compound; space group; system; method; remark; result
adsorbate-free Au(111) surface; -; ordered monolayer of the phosphonic acid C4H11O3P (R-PO(OH)2 → RPO3* + H2, R = butyl), surface density 4.58 molecules per nm², 1 in each cell; BEEF-vdW on rev-vdW-DF2 geometries; "not checked against measurements; without the herringbone reconstruction"; "energy change per molecule on reaction of the gas with the uncoated surface (negative if energy is released) 1.56 eV; work function of the bare surface 5.34 eV"
alpha-quartz germanium(IV) oxide; #152; Sc_Ge defect; DD-RSH-CAM; -; "r_min(Sc–O), charge state q = +3 1.84 angstrom; displacement of Sc from the lattice site in charge state +3 1.57 angstrom; r_min(Sc–O), charge state q = 0 1.89 angstrom; displacement of Sc from the lattice site in charge state 0 0.36 angstrom; r_min(Sc–O), charge state q = -1 1.93 angstrom; displacement of Sc from the lattice site in charge state -1 0.15 angstrom"
clean α-Al2O3(0001) surface; -; "band of the C-H stretch of CH3 bonded to Si (the lower in wavenumber of 2 such; one mode per cell) at the reacting site after the step SiMe3Cl → SiMe3* + Cl*, 1.4 nm² surface cell"; r2SCAN+rVV10; "such values missed their lab check in r2SCAN+rVV10; other bonds also changed, which the equation doesn't show; the product may have lower forms"; "wave number (harmonic) 2844 1/cm; anharmonic wavenumber estimated from a Morse potential 2717 1/cm; harmonic wavenumber ν̃ of the deuterated analogue (D instead of H) 2067 1/cm"
(101)-oriented α-cristobalite SiO2 with 2.4 O–TMS and 2.4 OH surface groups per 100 Å²; -; loss peak (mostly the antisymmetric C-H stretch of CH3 bonded to Si) in the infrared difference spectrum (after less before, reacting groups only, field normal to the surface, 20 cm-1 line width) of the step O-H* + SiMe3(NMe2) → O-SiMe3* + HNMe2, 1.6 nm² surface cell; r2SCAN+rVV10; "not checked against measurements; one of several forms of this termination; the product may have lower forms"; IR intensity loss per cell (equivalent single line of the same peak height) 1.1 km/mol
reaction H2* + Cl* → HCl* + H* on Al/Cu-terminated θ-CuAl2(101); -; -; r2SCAN+rVV10//rev-vdW-DF2; the same calculation in rev-vdW-DF2 missed its lab check; Ea relative to separately adsorbed reactants 1.29 eV
cubic GaAs (gallium monoarsenide); #216; Be substituting for Ga at the As-core vacancy-type Frank partial dislocation, Burgers vector b = 1/3⟨111⟩, dislocation line ∥ ⟨110⟩, stacking fault plane (111), most stable core found, defect spacing along the line 16.0 Å; HSE06 on r2SCAN geometries; "the same calculation in r2SCAN missed its lab check in Si; includes the potential of a charged line, which depends on the cell"; binding energy to the dislocation in charge state -1 (positive = attractive) 0.05 eV
InP (indium monophosphide); -; Ga_P defect, charge -1, spin 1/2, about C1 symmetry, nucleus: P with 4 In at 2.56 to 2.57 Å, 4.24 Å from the atom with the most spin; r2SCAN on HSE06 geometries; the isotropic part lacks core polarization; "³¹P Fermi contact hyperfine constant 69.8 MHz; axial hyperfine parameter b of phosphorus-31 (with A∥ = a + 2b) 19.1 MHz"
bare Ru(0001); -; one impact of a neutral 50 eV Ar atom, incident along the normal, aimed at a point 0.1 Å from the middle of the widest gap between the top atoms, on a line that passes 1.46 Å from Ru at the top and 1.58 Å from Ru at the top, slab at 0 K; r2SCAN molecular dynamics; one trajectory, not a mean; "E_kin of the remaining atoms at the final time step (700 fs) 6.65 eV; ΔPE at the last time step (700 fs) 9.19 eV; accumulated damping loss E_damp to the surrounding solid at the last time step (t = 700 fs) 29.13 eV"
the reaction Ti(CH3)2Cp2* → Ti(CH3)2(Cp)* + (Cp)* on Si-terminated C54-TiSi2(111) precovered with 3.9 N(CH3)2 per nm²; -; 1.82 nm² cell; harmonic transition-state theory on optB88-vdW//rev-vdW-DF2; "the same calculation in rev-vdW-DF2 missed its lab check on clean surfaces' barriers; the search may have missed a lower arrangement of the layer; a lower path may have been missed; only an estimate, as no saddle converged; may be too fast, as any rise to the separated fragments isn't counted"; "log10 of the forward rate constant in s⁻¹ at 200 °C -14.7; log10 of the forward rate constant in s⁻¹ at 300 °C -9.3; log10 of the forward rate constant in s⁻¹ at 400 °C -5.5; log10 of the reactive sticking coefficient at 300 °C, neglecting site blocking by the layer -20.4"
clean cubic TaN(100) in a distorted geometry; -; Ga atom (bonded to 3 C, and to N of the surface) of intact adsorbed GaEt3, adsorbed at a surface density of 0.65 × 10¹⁴ per cm²; r2SCAN+rVV10; "the thin slab distorts; the surface is metastable, as it has a lower form"; "minimum bond distance r_min(Ga–C) 1.98 angstrom; largest bond length d(Ga–C) 2.08 angstrom; d(Ga–N_surf) 2.01 angstrom; vertical position with respect to the top non-H surface atom prior to adsorption 2.1 angstrom"
wurtzite AlN; P63mc; Ge on Al's site next to Zr on Al's site, charge 0, atom: Ge with 3 N at 1.96 to 1.98 Å, part of the defect; DFT-r2SCAN; -; ground-state partial charge on germanium from Bader analysis 1.03 e
gas-phase dissociative electron attachment e⁻ + Zr(OMe)3(OSiMe3) → Zr(OMe)2(OSiMe3)⁻ + OCH3; -; -; r2SCAN-D4//ωB97X-D3(BJ); not checked against measurements; thermochemical onset at 0 K 4.38 eV
hydroxylated m-ZrO2(-111) (4.5 bridging OH nm⁻²); -; reaction O-H* + Ta(NtBu)(NEt2)3 → O-Ta(NtBu)(NEt2)2* + HNEt2 (first ligand exchange), 1.33 nm² supercell; r2SCAN+rVV10; "this method missed its lab check on barriers; a barrierless path may exist"; "barrier height referenced to the adsorbed state 0.04 eV; ΔETS with reactants at infinite separation as reference -1.46 eV; reverse barrier from the adsorbed products 1.12 eV; overall kinetic barrier for reaction and desorption (largest cumulative climb between any state and a later one) 0.37 eV"
bare α-MoO3(010); -; recoil ejection of O from the surface, primary knock-on atom O, 1.95 Å deeper than the outermost atom, 2 O–Mo bonds to the slab, directed along the normal toward vacuum, 1.29 nm² cell, 0 K; r2SCAN molecular dynamics; not checked against measurements; "critical recoil energy 10.1 eV; threshold recoil energy divided by the unrelaxed removal energy 1.40"
short-circuited TiN(111)/ZrO2(001)/TiN(111) capacitor with a polar Pca2_1 film and Ti-terminated electrodes; -; 8 cation planes thick, rock-salt TiN strained to fit the film, abrupt single-domain model, polarization counted from cubic fluorite, with 1/2 N added for each outermost cation at its top interface, polarized toward the top interface; PBEsol on r2SCAN+rVV10 geometries; "not checked against measurements; a band edge is near the Fermi level in r2SCAN+rVV10, so carriers may spill into the film in the reference capacitor; electrons in the film probably pin an interface's barrier in the reference capacitor"; shift in the top-electrode electron injection barrier, referenced to the stoichiometric interface 0.16 eV
hydroxylated (001) surface of monoclinic HfO2 with 7.6 bridging OH groups per nm²; -; "surface O atom (bonded to H and 2 Hf; accepting an H bond from O, donating an H bond to O; 0.2 Å below the adsorbate-free surface's top heavy atom) beside reacted hexafluoroacetylacetone (enol) (split into C5HF6O2 (on Hf) and H (on O)), adsorbed at a surface density of 0.95 × 10¹⁴ per cm²"; r2SCAN on r2SCAN+rVV10 geometries; other products may be lower; "Bader effective charge of oxygen in the ground state -1.37 e; q_Bader(O) with the core hole (hole charge included) -0.85 e"
AlH(CH3)2(ads) on (Al,Sc)-terminated Al3Sc(111) with CH3(ads) already present at 8.6 nm⁻²; -; supercell area of 1.16 nm²; rev-vdW-DF2; this method missed its lab check on clean surfaces; adsorption energy E_ads (negative = bound) -0.58 eV
GaN (gallium mononitride); -; Ca_Ga–F_N complex, charge state +1; DFT-r2SCAN; -; "average partial charge from Bader analysis of 2 gallium atoms 3.5 Å away from the defect center 1.61 e; average partial charge from Bader analysis of 2 nitrogen atoms 3.6 Å away from the defect center -1.61 e; average partial charge from Bader analysis of 2 nitrogen atoms 3.8 Å away from the defect center -1.60 e"
SiH3N(CH3)2* dissociation to SiH2N(CH3)2* + H* on the Co/Si termination of CoSi(100), Cp-precovered at 1.9 nm⁻²; -; supercell area of 1.56 nm²; rev-vdW-DF2; this method missed its lab check on clean surfaces' barriers; apparent activation barrier, referenced to the gas-phase reactant -1.84 eV
3C-carborundum; #216; C_Si–O_C complex, 3C polytype, charge +1, C3v symmetry, atom: the defect's C, with 3 C as neighbours; DFT-r2SCAN; -; "highest single-atom vibrational wavenumber with all other atoms frozen 788 1/cm; ν̃_E (intermediate-stiffness axis, all other atoms fixed) 781 1/cm; lowest principal Einstein frequency of the atom with the rest of the lattice held fixed 496 1/cm"
gaseous Pt(CO)3(CNMe); -; name: tricarbonyl(methyl isocyanide)platinum; B2GP-PLYP-D3(BJ)//ωB97X-D3(BJ); not checked against measurements; "IP_vert 8.48 eV; adiabatic ionisation potential (AIP) 7.54 eV; electron affinity (adiabatic, anion in loosely held pieces) 0.78 eV; VDE of the anion (dissociated into weakly bound fragments) 1.79 eV"
amorphous ternary oxide containing indium and zinc in a mole ratio of 1 to 2; -; "O atom (neighbours Zn at 2.02 Å (which has 4 O), In at 2.12 Å (5 O), Zn at 2.16 Å (5 O), In at 2.19 Å (4 O); 2.85 Å from the defect) at an O vacancy (charge 0; the missing O was bonded to 2 In and 1 Zn; nearest metals Zn at 1.6 Å, In at 1.7 Å, In at 1.8 Å, In at 3.3 Å and Zn at 3.6 Å)"; r2SCAN ΔSCF; "not checked against measurements; a learned potential made the glass"; ΔEB(O 1s) with respect to the pristine-film O average 0.27 eV
Zr(C10H14N2O8)(H2O)2²⁺ (aq); -; "dodecahedral, singlet, ligand bound by 2 amine N and 4 carboxyl O, protonated at carboxyl O ×2; ligand, in any protonation state: ethylenediaminetetraacetate"; ωB97M-V/SMD//B3LYP-D4 with no outer waters; -; "lowest Zr–O(carboxyl) Wiberg bond index 0.37; WBI_max for Zr–O(carboxyl) 0.63; WBO_min(Zr–N_amine, ligand) 0.34; highest Zr–amine N Wiberg bond index to the ligand 0.35; minimum Zr–water Wiberg bond order 0.34; WBI_max(Zr–OH₂) 0.38"
a free-standing (01-11) film of 6 cation layers cut from hexagonal (P-3m1) La2O3; -; indexed on a 3.9 × 3.9 × 6.1 Å cell, 2×1 cell, with 8 H2O taken up on each face per 55 Å² cell; one-shot HSE06 on r2SCAN+rVV10 orbitals and geometries; "not checked against measurements; some molecules are loosely bound and turn easily; sensitive to the arrangement of H; the k-mesh can miss a band edge"; mean electron affinity χ of the two faces, referenced to the bulk conduction band minimum 0.39 eV
C substituting for Si close to the interface between SiO2 and 4H-SiC(11-20); -; distance to interface 2 = 2.0 Å, in a-SiO2, nearest neighbors 1 × C, 3 × O; DFT-r2SCAN; "one site in one model; shallow levels aren't counted"; "favored charge state with the Fermi energy at the 4H-SiC VBM 1 e; defect charge state with the Fermi level at the conduction band edge of 4H-SiC 0.00 e"
bare InAs(110) surface; -; neutral N atom on As's site, 1.57 nm² supercell; HSE06-D3(BJ)//r2SCAN+rVV10; r2SCAN+rVV10 missed its lab check; "E_seg(6→surface), negative = favourable -0.05 eV; segregation energy from the sixth atomic layer to the second atomic layer, negative if favourable -0.23 eV; E(layer 3) − E(layer 6) 0.10 eV; energy of the atom in the fourth layer relative to the sixth layer -0.03 eV"
oxygen vacancy with 2 incorporated hydrogen atoms near the interface of amorphous Al2O3 on amorphous SiO2; -; a-Al2O3 side of interface 1, d = 2.6 Å; HISS; "one site in one model; the passivant doesn't stay bonded at the defect; not checked against measurements"; EB (positive = exothermic binding) from 2 atomic H, same charge +1 on both sides of the reaction 3.89 eV
amorphous In-Ga-Zn oxide (In:Ga:Zn = 5:1:6); -; "Zn atom (bonded to 4 O; 3.12 Å from the defect) at interstitial H (charge -1; as H on metal; nearest metals Zn at 1.7 Å, Zn at 1.9 Å, In at 2.3 Å, Zn at 2.5 Å and Zn at 3.1 Å)"; LAK on r2SCAN geometries; "such values missed their lab check; a learned potential made the glass; usually not the lowest form at this charge; includes a lasting rearrangement of the glass"; electric quadrupole interaction constant C_Q(⁶⁷Zn) -14.5 MHz
polar orthorhombic (Pca21) ZrO2 with La on 6.25% of the cation sites and compensating vacancies on 1.56% of the O sites; -; in-plane lattice fixed to the polar phase's (111) plane at +2% biaxial strain, most stable orientation of this phase, one Zr30La2O63 special quasirandom structure; DFT-PBEsol; not checked against measurements; "shortest cell edge in the pseudocubic setting 5.119 angstrom; middle pseudocubic lattice parameter 5.147 angstrom; longest pseudocubic lattice parameter 5.324 angstrom"
amorphous InGaZnO4 (a-InGaZnO4); -; "Zn atom (neighbours O at 1.91, 1.93 and 2.01 Å; nearest metal Zn at 2.90 Å; 2.15 Å from the defect) at an O vacancy with one H 3.5 Å away (charge 0; as H on metal; the missing O was bonded to 1 In, 1 Ga and 2 Zn; the metals nearest to the vacant site are Zn at 1.6 Å, Ga at 2.1 Å, Zn at 2.2 Å, Zn at 2.2 Å and Zn at 3.6 Å)"; LAK on r2SCAN geometries; "a learned potential made the glass; this form is never the stable one in HSE06"; "s-projected atomic spin population (PAW sphere) 0.002 electrons; p contribution to the atom's net spin in its projector augmented-wave (PAW) sphere 0.009 electrons; d-orbital spin population in the atom's PAW sphere 0.008 electrons"
amorphous ternary oxide containing indium and zinc in a mole ratio of 1 to 5; -; "O atom (neighbours Zn at 1.89 Å (which has 3 O), Zn at 1.94 Å (4 O), Zn at 1.98 Å (4 O), Zn at 2.00 Å (4 O); 3.04 Å from the defect) at an O vacancy (charge +2; the missing O was bonded to 1 In and 3 Zn; nearest metals Zn at 2.4 Å, Zn at 2.5 Å, Zn at 2.7 Å, Zn at 3.1 Å and In at 3.1 Å), broadening of 1 eV, energy axis shifted so the ZnO peak matches experiment"; r2SCAN with a full core hole; "such values missed their lab check; a learned potential made the glass; includes a lasting rearrangement of the glass"; "O K-edge onset energy (σ = 0.25 Mb) 531.93 eV; center of gravity of the O K-edge absorption from 528 to 548 eV 538.74 eV; 1st peak energy in O K-XANES (of 2 peaks) 533.9 eV; O K-edge NEXAFS peak energy (2nd peak out of 2) 537.7 eV"
2H-MoSe2 (P63/mmc) with O on 6.25% of the Se sites (2.0×10²¹ cm⁻³); -; bulk layered crystal, periodic array of neutral dopants, at the undoped r2SCAN+rVV10 lattice, no spin-orbit coupling; LAK on r2SCAN+rVV10 geometries; not checked against measurements; "energy of the conduction-band valley at fractional position 0.25 along the K→H line relative to the conduction-band minimum, undoped host 0.172 eV; doping-induced change in the energy of the electron valley at 0.25 along the K→H line above the conduction band edge -0.250 eV; energy of the K valence-band valley below the valence-band maximum in the undoped host 0.313 eV; Δ(E_VBM − E_K) of the valence valley at K on doping 0.199 eV"